Computed values

bare Mo(110) versus hydroxylated monoclinic ZrO2(-111), with 4.5 bridging OH per nm², initial uptake of MoCl5 after the inhibitor acetylacetone (enol) (100 Pa; a layer with a one-molecule gap in each cell wherever it stays), precursor at 10 Pa by transition-state theory on r²SCAN+rVV10 (no better than guessing on published processes) (remark: this method missed its lab check on sticking probabilities; first steps on ideal surfaces, not a film's selectivity; the limits are for a further step that takes 1 s or no time; this approach missed its lab check on selectivity; uptake on Mo(110) may be too high; uptake on ZrO2 may be too high) => lower limit of log10 of the uptake rate on Mo(110) over that on ZrO2 (400 °C) 0.0, lower limit of log10 of the uptake rate on Mo(110) over that on ZrO2 (550 °C) 0.0, upper limit of log10 of the uptake rate on Mo(110) over that on ZrO2 (400 °C) 4.0, upper limit of log10 of the uptake rate on Mo(110) over that on ZrO2 (550 °C) 4.6